According to r²SCAN on r²SCAN+rVV10 geometries, an O atom (bonded to C, and to Ru of the surface; accepting an H bond from O) of intact adsorbed 2,2,6,6-tetramethyl-3,5-heptanedione (enol) on adsorbate-free Ru(0001) (at a coverage of 0.63/nm²) has a net Bader charge of the oxygen atom in the ground state of -1.10 e, a Q_Bader of O (final state, incl. core-hole charge) of -0.72 e and an adsorbate Bader electron gain in the core-hole state (overstates charge transfer) of 0.72. According to r2SCAN, an O atom (bonded to 4 In; 3.41 Å from the defect) at interstitial H (charge +1; as a hydroxyl; nearest metals Zn at 2.4 Å, In at 2.8 Å, In at 2.8 Å, In at 2.9 Å and In at 3.2 Å) in amorphous indium zinc oxide with an atomic In:Zn ratio of 2:1 (remark: such values missed their lab check; a learned potential made the glass) has a C_Q(¹⁷O) of 1.68 MHz and an asymmetry parameter of the nuclear quadrupole interaction of 0.61. According to optB88-vdW//rev-vdW-DF2, the surface reaction SiH4* → SiH3* + H* on silicon-terminated CoSi2(111) precovered with 0.7 iPr-dad/nm² (1.49 nm² cell, iPr-dad: 1,4-diisopropyl-1,4-diazabutadiene) (remark: the same calculation in rev-vdW-DF2 missed its lab check on clean surfaces' barriers; DFT didn't follow the whole path) has a forward barrier Ea,fwd, referenced to the adsorbed reactant of 0.44 eV, an activation barrier for the back reaction starting from separately adsorbed products of 1.30 eV and an apparent activation energy relative to the gas-phase reactant of 0.10 eV. At the ωB97M-V//ωB97X-D3(BJ) level, gaseous CoCp(PF3)⁺ (quartet, cation of: (cyclopentadienyl)(trifluorophosphine)cobalt) (remark: the doublet is spin-contaminated, so the true gap may differ much; a ground state's spin is unsure) shows an electronic energy difference E(doublet) − E(quartet) of 0.19 eV. According to HSE06 on r²SCAN geometries, an O atom (bonded to 3 In at 2.00 to 2.12 Å) in amorphous indium zinc oxide with an atomic In:Zn ratio of 5:1 (pristine structure from quench run 4) (remark: such values missed their lab check; a learned potential made the glass) has a C_Q(¹⁷O) of 4.50 MHz. According to RPBE ΔSCF on r²SCAN+rVV10 geometries, a C atom (bonded to O and Co, and to 3 W of the surface; one of 2 alike) of intact adsorbed CoCp(CO)2 on adsorbate-free W(110) (at a coverage of 0.88/nm²) (remark: its lab check passed, but had no case like this; at best metastable, as a reacted form is lower) has a binding energy of the C 1s photoemission line (zero at the Fermi level, calibrated using one measured line) of 284.65 eV. According to HISS, N replacing O near the interface of an amorphous Al2O3 layer on amorphous In3GaZn2O8 (interface 1, depth 2.4 Å into a-In3GaZn2O8, CN(Ga) = 2, CN(Zn) = 1) (remark: one site in one model; includes a wider rearrangement of the stack; not converged with the cell's size; its depth differs with its charge; the same calculation in HSE06 missed its lab check) has an effective correlation energy U for defect charge q = +4 of 0.15 eV. According to r²SCAN+rVV10, the band of the rock of CH3 bonded to three Mo (the higher in wavenumber of 2 such; one mode per cell) at the reacting site after the step InMe3 → InMe2* + Me* on adsorbate-free Mo(110) (slab model with a cell area of 1.1 nm²) (remark: not checked against measurements; the product may have lower forms) has an IR intensity per cell with the field normal to the surface of 0.0 km/mol. At the r²SCAN+rVV10 level, an F atom (bonded to 2 La of the surface) of reacted SF6 (split into F4S (on La) and 2 × F (on La)) on clean h-La2O3(0001) surface (at a coverage of 0.83/nm²) (remark: other products may be lower) shows an adsorbate–substrate bond distance d(F–La) of 2.49 Å and a vertical distance above the highest heavy atom of the adsorbate-free surface of 0.8 Å. According to r²SCAN on r²SCAN+rVV10 geometries, a surface Si atom (bonded to 3 Si, and to C of the adsorbate; 2.0 Å below the adsorbate-free surface's top heavy atom) beside reacted InMe3 (split into C2H6BrIn (with Br from the slab, with no bond to the surface) and CH3 (on Si)) on (2×1)-reconstructed Si(100) surface with each dimer atom capped by one Br (at a coverage of 0.85/nm²) (remark: other products may be lower) has a net Bader charge of the silicon atom in the ground state of 0.93 e and a Q_Bader of Si (final state, incl. core-hole charge) of -0.63 e. At the r²SCAN+rVV10 level, the band of the C-H stretch of CH bonded to two C and Hf (10 modes per cell) at the reacting site after the step O-H* + HfCp2Me2 → O-Hf(C5H5)2Me* + CH4 on α-cristobalite SiO2(101) with 4.9 single silanols per nm² (1.6 nm² cell) (remark: such values missed their lab check in r2SCAN+rVV10; the product may have lower forms) shows a ν̃_harm of the band's lowest-wavenumber component of 3202 cm^-1 and a maximum harmonic wavenumber among the band's modes of 3240 cm^-1. According to ωB97M-V/SMD//B3LYP-D4, the NH3-aided breaking of the Si-Si bond by H2O under aqueous conditions in silicon modeled as the cluster SiF3-SiH3 (1 M etchant, 3 more waters treated explicitly, associative channel) (remark: this method missed its lab check) has an Eel(reactant complex) − Eel(separated reactants) of -30.4 kJ/mol, a ΔE_elec of TS1 (Si–O formation, 2 H transfers) vs. separated reactants of -31.2 kJ/mol, a ΔEel (separated reactants → INT1 adduct) of -103.9 kJ/mol, a TS2 electronic energy referenced to the free reactants (Si-Si bond-breaking step) of -17.2 kJ/mol, an electronic energy of the second intermediate (bond cleaved, new group on the central atom) relative to the separated reactants of -28.9 kJ/mol and a ΔE‡ of TS3 for 2 H transfers, measured from the separated reactants of -9.3 kJ/mol. At the r2SCAN level, a Zn atom (bonded to 4 O at 1.86 to 2.01 Å) in amorphous indium gallium zinc oxide with an atomic ratio of In:Ga:Zn = 1:3:2 (pristine structure from quench run 6) (remark: such values missed their lab check; a learned potential made the glass) shows a ⁶⁷Zn NQCC (C_Q) of -23.2 MHz and an asymmetry parameter of the nuclear quadrupole interaction of 0.57. At the r2SCAN level, a P monovacancy complexed with a substitutional Be impurity at the In site in zinc-blende indium monophosphide (charge 0, Cs symmetry, local vibrational mode: the 2nd highest of 9) shows a harmonic wavenumber of 556 cm^-1 and a harmonic mode frequency ω (64-site supercell, Brillouin zone sampled at one point) of 549 cm^-1. According to r2SCAN, a Ga atom (bonded to 4 O; 3.51 Å from the defect) at an O vacancy (charge 0; the missing O was bonded to 2 Ga and 1 Zn; nearest metals Ga at 1.5 Å, Ga at 1.6 Å, Zn at 3.3 Å, Ga at 3.3 Å and Ga at 3.5 Å) in amorphous gallium zinc oxide with an atomic Ga:Zn ratio of 2:1 (remark: such values missed their lab check; a learned potential made the glass) has a C_Q (e²qQ/h) of ⁷¹Ga of 22.9 MHz and an asymmetry parameter of the nuclear quadrupole interaction of 0.71. At the r²SCAN+rVV10 level, the reaction Ge-O + HCl → Ge-Cl + H-O of one molecule with one Ge-O bond in GeO2 in non-crystalline form (state: before adding the molecule, site: one bond picked for low ETS, r = 1.75 Å, attacked Ge coordination: 4 O, leaving O coordination: 2 Ge at 128° to the bond) (remark: a learned potential made the glass) shows a Bader charge on the attacked Ge atom of 2.51 e and a Bader charge on the leaving O atom of -1.24 e. At the RPBE//rev-vdW-DF2 level, the reaction Al(CH3)2Cl* → Al(CH3)2* + Cl* on Al/Sc-terminated Al3Sc(111) precovered with 5.2 I per nm² (1.16 nm² cell) (remark: the layer rearranges into a higher form than its reference, and a lower one may exist; the saddle has no imaginary mode on a rigid slab; the reactant is unbound in this method, so this means little) shows a forward barrier Ea,fwd, referenced to the adsorbed reactant of 0.42 eV. At the LAK ΔSCF on r²SCAN geometries level, an In atom (neighbours O at 2.14, 2.15, 2.20, 2.20 and 2.31 Å; H at 1.89 Å; nearest metal Zn at 3.05 Å; 1.89 Å from the defect) at interstitial H (charge -1; as H on metal; nearest metals In at 1.9 Å, In at 2.2 Å, Ga at 2.8 Å, Zn at 2.9 Å and In at 2.9 Å) in amorphous indium gallium zinc oxide with an atomic ratio of In:Ga:Zn = 3:1:1 (remark: not checked against measurements; a learned potential made the glass; usually not the lowest form at this charge; without the cell's charged background, about 0.2 eV higher per unit of positive charge) shows a core-electron binding energy shift ΔCEBE of In 3d from the In mean in the defect-free film of -0.46 eV. According to HSE06, a substitutional Re impurity at the Y site in trigonal yttrium oxide fluoride (remark: spin-orbit coupling matters here, and is left out; less sure for a partly filled d or f shell; a charge may not be stable; the host's gap may be too narrow) has a (+1/0) CTL above the VBM of 4.03 eV, a (+1/0) CTL below the CBM of 2.61 eV, a (0/−1) CTL above the VBM of 4.05 eV and a (0/−1) CTL below the CBM of 2.59 eV. At the r²SCAN ΔSCF on HSE06 geometries level, an Al atom (bonded to 4 O at 1.75 to 1.78 Å; 2.2 Å from the defect's centre; 4.4 Å into the amorphous Al2O3 from the interface at the Ga face (0001) of Al0.25Ga0.75N) at interstitial H (charge +1; 4.9 Å into the amorphous Al2O3 from the interface at the N face (000-1) of Al0.25Ga0.75N) in a stack of Al0.25Ga0.75N(0001)–Al2O3 interface structure (remark: atoms' shifts narrowly missed their lab check; one small model of the interface; the glass has partly ordered; the frozen core made Al's shifts 12% off in test molecules) shows a change in the same atom's Al 2p binding energy on introducing the defect of 1.20 eV. At the r²SCAN+rVV10 level, the reaction O-H* + Hf(NMe2)4 → O-Hf(NMe2)3* + HNMe2 (first ligand exchange) on OH-terminated β-Ga2O3(010) with 5.8 terminal OH/nm² plus 5.8 bridging OH/nm² (1.37 nm² simulation cell) (remark: a surface atom is also pulled from its site; other bonds change too) shows a zero-point correction to ΔE_rxn, from the separated reactants to the separated products of 0.02 eV. At the r2SCAN level, an interstitial Cu atom complexed with a substitutional N impurity at the O site in α-aluminum(III) oxide [R-3c] (in the q = 0 charge state) (remark: such values missed their lab check) shows an O 1s XPS binding energy shift from the pristine host (initial-state approximation, one atom 2.3 Å away from the defect center) of 0.20 eV, an initial-state ΔEB(O 1s) w.r.t. perfect crystal (avg. of 2 atoms at r = 2.4 Å from defect center, lower-valued of 2 site types at this r) of 0.12 eV, an initial-state chemical shift of the oxygen 1s binding energy, referenced to the perfect lattice, for the atom with the higher value of 2 distinct kinds lying 2.4 Å from the centre of the defect of 0.20 eV, an oxygen 1s initial-state core-level shift (CLS) in binding energy with respect to the pristine crystal, for the one atom with the lower value among 2 inequivalent types 2.8 Å from the center of the defect of -0.21 eV, an initial-state chemical shift of the oxygen 1s binding energy, referenced to the perfect lattice, for the atom with the higher value of 2 distinct kinds lying 2.8 Å from the centre of the defect of -0.12 eV and an O 1s XPS binding energy shift from the pristine host (initial-state approximation, one atom 3.0 Å away from the defect center) of 0.02 eV. According to PBEsol, a 4-atom Pd cluster on monolayer MoTe2 (lowest form found, unreacted with the surface) (remark: the same calculation in r2SCAN+rVV10 missed its lab check; rests on an intact structure that is metastable against reacting with the surface) has a per-atom dissociation energy of the supported cluster into isolated adatoms of 0.16 eV, an energy cost of splitting off one atom as an isolated adatom of 0.25 eV, an energy per atom relative to the bulk metal of 1.33 eV, a binding energy per atom relative to free atoms (positive = bound) of 3.12 eV and a ΔE of fission into supported clusters of size 2 and 2 of 1.03 eV. According to r²SCAN-D4//ωB97X-D3(BJ), InCl3 + HBr → InBrCl2 + HCl (gas-phase protonolysis) (remark: the same calculation in ωB97M-V missed its lab check on activation energies; the saddle lies below the separated products) has a singlet TS enthalpy relative to isolated reactants (T = 298 K) of -37.6 kJ/mol. According to PBEsol on HSE06 geometries, a substitutional Li impurity at the Ga site complexed with a substitutional As impurity at the N site in wurtzite gallium mononitride [P6_3mc] (charge +1, spin 1/2, about C1 symmetry, nucleus: As with 1 N at 2.01 Å, 1 Li at 2.32 Å and 2 Ga at 2.41 to 2.46 Å, part of the defect and with the most spin) (remark: a lower, rearranged state exists; the isotropic part lacks core polarization; in a test radical the isotropic part was over 25% off the all-electron value) has a ⁷⁵As isotropic hyperfine coupling constant a_iso of 194 MHz and a ⁷⁵As anisotropic HFCC (A∥ − A_iso)/2 of 135 MHz. According to HSE06, Bi_ad on free-standing monolayer PdSe2 (pentagonal) (remark: such sites, shapes and spins missed their lab check) has a Δz of Bi above the outermost atomic plane (q = +1) of 0.88 Å. At the r²SCAN ΔSCF on r²SCAN+rVV10 geometries level, a surface O atom (bonded to H and 2 Hf; 0.3 Å below the adsorbate-free surface's top heavy atom) beside the adsorbed product of the step O-Hf(OtBu)3* + H2O → O-Hf(OH)(OtBu)2* + tBuOH (earlier: Hf(OtBu)4 binds at O-H and loses OtBu as tBuOH) on hydroxylated monoclinic HfO2(-111), with 2.3 terminal OH and 2.3 bridging OH per nm² (coverage 0.76 per nm²) (remark: its lab check passed, but had no case like this; the product may have lower forms) shows a binding energy Eb of the oxygen 1s level with respect to the vacuum level of the surface without adsorbates (calibrated to one measured line) of 536.29 eV, a XPS chemical shift of O 1s from the substrate component of 1.09 eV, an initial-state O 1s chemical shift referenced to the substrate signal of 0.18 eV and a final-state term of ΔEB(O 1s) relative to the substrate peak of 0.91 eV. According to r2SCAN, Cu on Zn's site next to a vacancy of O in wurtzite ZnO [P63mc] (net spin 1 μB at charge 0 and 0 μB at charge -1) (remark: one charge is never the lowest (negative U); this method missed its lab check) has a (0/−1) CTL above the VBM of 0.81 eV and a (0/−1) CTL below the CBM of 0.45 eV. At the r²SCAN+rVV10//rev-vdW-DF2 level, the dissociation of adsorbed MoCl5 into adsorbed MoCl4 and adsorbed Cl on the Si-terminated (110) surface of Mo3Si precovered with 7.4 Cl per nm² (periodic surface cell of 1.35 square nanometres) (remark: the same calculation in rev-vdW-DF2 missed its lab check on clean surfaces' barriers; the layer rearranges into a higher form than its reference, and a lower one may exist) shows a forward barrier Ea,fwd, referenced to the adsorbed reactant of 1.17 eV and an apparent activation energy relative to the gas-phase reactant of -0.06 eV. According to r²SCAN+rVV10, OH adsorbed on Cu(100) with 0.5 ML Cl in fourfold hollow sites, c(2×2) (molecular adsorption, coverage 0.99 nm⁻²) (remark: not checked against measurements) has an electronic adsorption energy ΔE_ads, exothermic negative of -2.37 eV. According to RPBE//rev-vdW-DF2, the reaction HfCp(NH)Cl2* → HfCpNCl2* + H* on Hf/N-terminated HfN(100) (remark: the barrier may be too low, as DFT didn't follow the whole path) has a forward barrier Ea,fwd, referenced to the adsorbed reactant of 1.07 eV. At the RPBE level, BP [F-43m] (in tension along [110], other stresses relaxed) shows a true stress in tension at 15% strain of 34.6 GPa, a true stress in tension at 17.5% strain of 37.1 GPa and a true stress in tension at 20% strain of 38.9 GPa.